Task: estimate the PBEsol result for CdHg2S3 in Cc.
Answer: lowest optical phonon at the zone centre (negative if imaginary) 24.94 cm⁻¹

Q: What does r2SCAN+D4 give for AgZn2GaSe4 in I-42m (+2.4% uniaxial strain along [110], other dimensions held)?
A: The energy relative to the unstrained cell is 4.212 meV/atom and the uniaxial stress, positive in tension is 2.362 GPa.

Q: What does SCAN give for MgCd2Zn2Te5 in R3m (remark: doubtful: it includes the strain energy of another functional's geometry)?
A: The formation energy is -0.56 eV/atom.

Q: What does MACE-MPA-0+D3(BJ) (machine-learned potential) give for AcInSe2 in P21/m?
A: The lowest optical phonon at the zone centre (negative if imaginary) is 51.11 cm⁻¹.